the study of doping limits (r²SCAN+rVV10, against HSE06's band edges) run on Mg₂P₂Se₆ (space group R3̄) finished: p-type doping limit relative to the valence band maximum = 0.19 eV, n-type Fermi-level pinning position below the conduction band edge = 0.87 eV
the study of doping limits (r²SCAN, against HSE06's band edges) run on half-Heusler ZrNiSi finished: p-type doping limit relative to the valence band maximum = 0.07 eV, n-type Fermi-level pinning position below the conduction band edge = -0.57 eV
the study of doping limits (r²SCAN, against HSE06's band edges) run on BaHfN₂ (space group P4/nmm) finished: p-type doping limit relative to the valence band maximum = 0.33 eV, n-type Fermi-level pinning position below the conduction band edge = -0.84 eV, higher of the two doping limits, each measured into the gap from its band edge = 0.33 eV
the study of doping limits (r²SCAN+rVV10, against HSE06's band edges) run on ThZnSbN (space group P4/nmm) finished: p-type doping limit relative to the valence band maximum = -1.11 eV, n-type Fermi-level pinning position below the conduction band edge = 0.13 eV
the study of doping limits (r²SCAN, against HSE06's band edges) run on CsBaSiTe₃ (space group C2/m) finished: p-type doping limit relative to the valence band maximum = 1.14 eV, n-type Fermi-level pinning position below the conduction band edge = 0.99 eV, lower of the n-type and p-type doping limits = 0.99 eV
the study of doping limits (r²SCAN, against HSE06's band edges) run on ordered In₀.₂₅Al₀.₇₅N (space group Pmn2₁) finished: p-type doping limit relative to the valence band maximum = 0.20 eV, n-type Fermi-level pinning position below the conduction band edge = -0.53 eV, higher of the two doping limits, each measured into the gap from its band edge = 0.20 eV
the study of doping limits (r²SCAN, against HSE06's band edges) run on LiMg₂BeGa₃Te₈ (space group P4̄) finished: p-type doping limit relative to the valence band maximum = 0.78 eV, n-type Fermi-level pinning position below the conduction band edge = 0.94 eV, lower of the n-type and p-type doping limits = 0.78 eV
the study of doping limits (r²SCAN, against HSE06's band edges) run on Zn2SnSiN4 (space group Pc) finished: p-type doping limit relative to the valence band maximum = 1.04 eV, n-type Fermi-level pinning position below the conduction band edge = 0.24 eV
the study of doping limits (r²SCAN, against HSE06's band edges) run on PtAsP (space group P2₁3) finished: p-type doping limit relative to the valence band maximum = -1.17 eV, n-type Fermi-level pinning position below the conduction band edge = -0.84 eV
the study of doping limits (r²SCAN+rVV10, against HSE06's band edges) run on Mg₅Al₂Te₈ (space group I4̄m2) finished: p-type doping limit relative to the valence band maximum = 0.73 eV, n-type Fermi-level pinning position below the conduction band edge = 0.44 eV, lower of the n-type and p-type doping limits = 0.44 eV
the study of doping limits (r²SCAN+rVV10, against HSE06's band edges) run on Mo2Te3Se (space group P-6m2) finished: p-type doping limit relative to the valence band maximum = -1.45 eV, n-type Fermi-level pinning position below the conduction band edge = -1.69 eV
the study of doping limits (r²SCAN+rVV10, against HSE06's band edges) run on beta-InSe finished: p-type doping limit relative to the valence band maximum = -0.47 eV, n-type Fermi-level pinning position below the conduction band edge = -0.83 eV
the study of doping limits (r²SCAN, against HSE06's band edges) run on Cu₃Zn₂TaO₆ (space group C2/m) finished: p-type doping limit relative to the valence band maximum = 0.09 eV, n-type Fermi-level pinning position below the conduction band edge = 1.72 eV
the study of doping limits (r²SCAN, against HSE06's band edges) run on CoIrP4 (space group P21) finished: p-type doping limit relative to the valence band maximum = -0.39 eV, n-type Fermi-level pinning position below the conduction band edge = 0.07 eV
the study of doping limits (r²SCAN+rVV10, against HSE06's band edges) run on Ga3Te2S (space group Cm) finished: p-type doping limit relative to the valence band maximum = -0.85 eV
the study of doping limits (r²SCAN, against HSE06's band edges) run on Sr2ZnO3 (space group Immm) finished: p-type doping limit relative to the valence band maximum = 0.38 eV, n-type Fermi-level pinning position below the conduction band edge = 0.03 eV